DFT results

PBE gives MgGeN₂ [P3m1, trigonal] a c44 of 55.38 GPa.

PBE predicts that rocksalt InP [Fm-3m, cubic] has a DOS near EF (about ±0.2 eV) of 0.556 states/eV per atom, an average vF of 7.052 10⁵ m/s and an energy relative to zinc blende of 242.8 meV per atom.

MACE-MPA-0+D3(BJ) (machine-learned potential) predicts that LaRbS₂ [R-3m, rhombohedral] (-1.6% uniaxial strain along [0001]) has a strain energy of 1.213 meV per atom and a uniaxial normal stress (compression negative) of -0.799 GPa.

PBE+D3 gives Te [C2/m, monoclinic] (remark: doubtful: it relaxed to a cell whose proportions differ from the given one's by over 8%) a DOS near EF (about ±0.2 eV) of 0.567 states/eV per atom and an average vF of 9.098 10⁵ m/s.

PBE predicts that paraelectric NbLiO₃ (at 10 GPa) has an electron effective mass of 0.59 m0.

PET-MAD-S 1.6 (machine-learned potential) predicts that Ti3VC2N2 [R3m] (-1.5% biaxial strain in the (0001) plane) has a volume of 9.4 Å3/atom.

SCAN predicts that RuHfPb₂O₆ [Fm-3m, cubic] (remark: doubtful: the run may have ended in a false, metastable or unconverged electronic or spin state) has a volume of 12.9 Å3/atom.

PBEsol predicts that InScO₃ [R32, rhombohedral] has a volume of 12.2 Å3/atom.

r²SCAN gives TiHfSrBaO₆ [Cm, monoclinic] (+1% uniaxial strain along [001]) a strain energy of 1.024 meV per atom and a uniaxial normal stress (compression negative) of 2.708 GPa.

PBEsol predicts that a 2D sheet of GaS (+1.6% uniaxial strain along a shortest lattice vector) has an ionization potential (IP) of 6.20 eV.

MACE-MPA-0 (machine-learned potential) predicts that MoNbN₂ [Pmm2, orthorhombic] has a formation energy from the elements of -0.68 eV/atom.

PBEsol predicts that GaIn₂Li₄As [R-3m, rhombohedral] (+0.8% uniaxial strain along [11-20]) has a mean strain normal to the load axis of -0.263 %.

LDA gives Al3PAs2 [I-4m2] (on the lattice of Ga3PAs2) a compression modulus of 87 GPa.

LDA predicts that ZnGeO₂ [Cmc2₁, orthorhombic] (at 3 GPa) has a theoretical direct gap Eg,dir of 2.286 eV.

r²SCAN predicts that wurtzite BeS [P6₃mc, hexagonal] has a Hill shear modulus of 68.07 GPa, an E_VRH of 165.5 GPa, a c11 of 194.8 GPa, a c12 of 56.08 GPa and a c13 of 36.75 GPa.

SCAN gives ordered Ga₀.₇₅Al₀.₂₅As [Pm, monoclinic] (+1.5% shear strain between [001] and [100]) a mh* (harmonic average over directions) of 0.123 m0.

PBE predicts that Pb₂TaScGe₂ [C2, monoclinic] (+1.5% biaxial strain in the (100) plane) has a lattice parameter a of 5.632 Å, a unit-cell edge length b of 9.531 Å, a c lattice constant of 5.582 Å, a crystallographic density Dx of 10.13 g cm⁻³, a ⟨dNN⟩ of 2.867 Å and a shortest Ge–neighbor distance in the first coordination shell of 2.832 Å.

LDA gives Ti3WIrCu5 [Amm2] a DOS near EF (about ±0.2 eV) of 0.677 states/eV per atom.

PBE predicts that a sheet of WMoO6 (remark: doubtful) has an ionization potential (IP) of 8.23 eV.

rSCAN gives B2 MnNi [Pm-3m, cubic] a DOS near EF (about ±0.2 eV) of 0.537 states/eV per atom, an average vF of 4.570 10⁵ m/s, a degree of spin polarisation around EF of -43.31 % and a maximum local spin moment of 3.776 μ_B.

GFN1-xTB (tight binding) predicts that ordered Al₀.₇₅Ga₀.₂₅P [P-43m, cubic] has a volume of 21.7 Å3/atom.

r²SCAN gives ScInN2 [R-3m] a theoretical direct gap Eg,dir of 3.311 eV.

PBE gives Sn₂ZrGeSi₂N₈ [Pm, monoclinic] (remark: doubtful) a mh* (harmonic average over directions) of 7.779 m0.

PBEsol predicts that CoEu₃O₄ [Pm-3m, cubic] has a total magnetic moment per atom of 2.77 μ_B/atom.